DFT results

V_O near the interfaces of a Hf₀.₅Zr₀.₅O₂/SiO₂ bilayer on Si(001), 2.1 Å into the amorphous SiO2 from interface 2, the first interface of SiO2 with Hf0.5Zr0.5O2, at a site bonded to 2 Si by HSE06 (remark: one site in one model; this method missed its lab check) -> isotropic Si-29 hyperfine coupling of the atom with the most spin (charge state +1) -1049.3 MHz